When RhPt (space group No. 187) is calculated with PBEsol, the lowest optical phonon frequency at Γ (imaginary shown as negative) is 93.66 cm-1, the phonon contribution to the basal-plane electrical resistivity at 300 K is 16.14 μΩ cm, the c-axis electron-phonon resistivity at 300 K is 14.04 μΩ cm, the electron-phonon mass enhancement parameter λ is 0.709 and the mean free path of electrons at 300 K is 3.026 nm. When Pt3Ni2Au (space group P4/mmm) (at 2.5 GPa) is calculated with PBEsol, the lowest optical phonon frequency at Γ (imaginary shown as negative) is 61.86 cm-1. We ran r2SCAN on K3CsCl4 (space group No. 65) (under biaxial strain of +3% in the (010) plane) and found that its lowest optical phonon frequency at Γ (imaginary shown as negative) is 43.62 cm-1. We ran r2SCAN on K6S2Se (space group No. 139) and found that its lowest optical phonon frequency at Γ (imaginary shown as negative) is 57.60 cm-1, its average κ_L at 300 K is 2.588 W/m·K, its in-plane (⊥ c) lattice thermal conductivity at 300 K is 2.887 W/m·K, its κ_L along the c axis at 300 K is 1.991 W/m·K and its lattice thermal conductivity (κ_xx + κ_yy + κ_zz)/3 at 300 K with one isotope per element is 2.605 W/m·K. We ran r2SCAN on Ge3Si7 (space group No. 160) (under biaxial strain of +1.5% in the (0001) plane) and found that its lowest optical phonon frequency at Γ (imaginary shown as negative) is 66.13 cm-1. We ran r2SCAN on HgCdSn2Se4 (space group C2/m) and found that its lowest optical phonon frequency at Γ (imaginary shown as negative) is -33.41 cm-1. When PtLa2Te (space group No. 166) is calculated with BEEF-vdW, the lowest optical phonon frequency at Γ (imaginary shown as negative) is 79.60 cm-1. When Y2NBi (space group No. 129) (under biaxial strain of +1% in the (110) plane) is calculated with r2SCAN, the lowest optical phonon frequency at Γ (imaginary shown as negative) is 49.41 cm-1.